First-principles data

r²SCAN+SOC gives electrons in the conduction band of Ba2ZnSb2 [No. 72] (remark: The undoped crystal's own electrons and holes change the coefficient by 10 μV/K or more up to 10¹⁹ per cm³ at 600 K and up to 10²⁰ at 900 K, and the second set's often at heavier doping and lower temperature too. Those values, of which some even have their sign reversed, hang on the gap, and on giving electrons and holes the same relaxation time. r2SCAN usually makes a gap too narrow. HSE06 gives these bands a gap of 0.58 eV) a largest ratio of power factor to scattering time at 300 K of 7.5 ×10¹⁰ W/(m K² s), a largest ratio of power factor to scattering time at 600 K of 24 ×10¹⁰ W/(m K² s) and a largest ratio of power factor to scattering time at 900 K of 45 ×10¹⁰ W/(m K² s). r²SCAN+rVV10 and r²SCAN predicts that TlAlBr4 [No. 13] has a band center of the strongest IR absorption of 383 cm⁻¹, an absolute infrared intensity of the most intense band of 204 km/mol, a total intensity of the IR-active modes of 892 km/mol and a highest infrared-active longitudinal optical mode frequency of 425 cm⁻¹. r²SCAN+SOC gives positive charge carriers (holes) in MgSnF4 [No. 2] a Seebeck coefficient (1e+18 cm⁻³ doping, 600 K) of 694 μV K⁻¹, a Seebeck coefficient (1e+19 cm⁻³ doping, 600 K) of 496 μV K⁻¹, a Seebeck coefficient (1e+20 cm⁻³ doping, 600 K) of 298 μV K⁻¹ and a Seebeck coefficient (1e+21 cm⁻³ doping, 600 K) of 112 μV K⁻¹. r²SCAN+SOC predicts that positive charge carriers (holes) in Ba5Ta2O9(O2) [No. 15] has a Seebeck coefficient (1e+18 cm⁻³ doping, 600 K) of 708 μV K⁻¹, a Seebeck coefficient (1e+19 cm⁻³ doping, 600 K) of 509 μV K⁻¹, a Seebeck coefficient (1e+20 cm⁻³ doping, 600 K) of 310 μV K⁻¹ and a Seebeck coefficient (1e+21 cm⁻³ doping, 600 K) of 107 μV K⁻¹. r²SCAN+U predicts that Cu2GaCrO4 [No. 164] has a per-axis rms displacement of Cu atoms from equilibrium at 298 K of 0.098 Å, a per-axis rms displacement of Ga atoms from equilibrium at 298 K of 0.063 Å, a per-axis rms displacement of Cr atoms from equilibrium at 298 K of 0.059 Å and a per-axis rms displacement of O atoms from equilibrium at 298 K of 0.068 Å. HSE06+SOC predicts that positive charge carriers (holes) in ordered Mg0.25Hg0.25Zn0.5Se [No. 121] has a largest ratio of power factor to scattering time at 300 K of 7.6 ×10¹⁰ W/(m K² s), a largest ratio of power factor to scattering time at 600 K of 27 ×10¹⁰ W/(m K² s) and a largest ratio of power factor to scattering time at 900 K of 50 ×10¹⁰ W/(m K² s). r2SCAN meta-GGA gives Fe2SeS3 [Pm] (remark: signs depend on the cell's orientation) a r21^el of -0.23 pm/V, a r11^el of -0.26 pm/V, a r31^el of -0.21 pm/V, a r13^el of -0.19 pm/V, a r62^el of -0.19 pm/V and a r23^el of -0.19 pm/V. r2SCAN meta-GGA predicts that Ti6Ge5 [Ibam] has a per-axis rms displacement of Ti atoms from equilibrium at 298 K of 0.072 Å and a per-axis rms displacement of Ge atoms from equilibrium at 298 K of 0.071 Å.